DFT results

We ran r2SCAN+U and HSE06 on tetragonal CuZnNiF$_{6}$ (No. 102) and found that its static dielectric constant κ is 6.1.

When tetragonal CdZn$_{4}$O$_{5}$ (No. 119) is calculated with r2SCAN (remark: without LO-TO splitting), the highest Γ-point phonon frequency is 545 cm^-1.

When tetragonal Co$_{2}$O(PO$_{4}$) (No. 141) is calculated with r2SCAN+U, the vibrational free energy at 50 K is 80 meV atom⁻¹, the vibrational free energy at 100 K is 79 meV atom⁻¹, the vibrational free energy at 200 K is 72 meV atom⁻¹, the vibrational free energy at 298 K is 57 meV atom⁻¹, the vibrational free energy at 600 K is -21 meV atom⁻¹ and the vibrational free energy at 1000 K is -177 meV atom⁻¹.

We ran r2SCAN on Ti4GeN3 (P63/mmc) and found that its temperature coefficient of resistance (TCR) at 300 K is 0.44 % per K, its specific electrical resistance at 77 K is 2.7 uOhm cm, its 8 nm wire resistivity at 300 K along the best of three axes is 42 uOhm cm, its current-weighted MFP at 300 K is 3.9 nm, its Drude relaxation time at 300 K is 8.1 fs and its electronic contribution to the thermal conductivity at 300 K (Wiedemann–Franz law) is 23 W/m·K.

When monoclinic MgH$_{2}$Se$_{2}$O$_{8}$ (No. 14) is calculated with r2SCAN, the square root of the a-axis mean-square displacement of Mg at 298 K is 0.096 Å, the r.m.s. amplitude of vibration of magnesium parallel to the b axis at 298 K is 0.096 Å, the rms displacement of Mg along c at 298 K is 0.110 Å, the square root of the a-axis mean-square displacement of H at 298 K is 0.208 Å, the r.m.s. amplitude of vibration of hydrogen parallel to the b axis at 298 K is 0.151 Å and the rms displacement of H along c at 298 K is 0.183 Å.

We ran r2SCAN on tetragonal CdZnGe$_{2}$P$_{4}$ (No. 82) and found that its static dielectric constant κ is 12.8.

When the Si 2p core level of orthorhombic MnCoSi (Pnma) (reference: silicon, in space group 227) is calculated with r2SCAN, the binding energy below the Fermi energy is 98.74 eV, the ΔBE is -0.05 eV, the initial-state component of the XPS chemical shift is 0.16 eV and the screening contribution to ΔE$_{B}$ is -0.21 eV.

We ran r2SCAN on hexagonal Sc$_{3}$P$_{2}$Te (No. 194) and found that its unscreened plasma energy ħω_pl is 3.0 eV, its root-mean-square Fermi velocity is 0.52 ×10⁶ m/s, its ħω_ln is 26 meV, its root-mean-square phonon energy ħω_2 weighted by electron–phonon coupling is 29 meV, its electron-phonon coupling constant λ times mean square phonon energy is 110 meV² and its energy below which phonons contribute 50% of the EPC constant λ is 27 meV.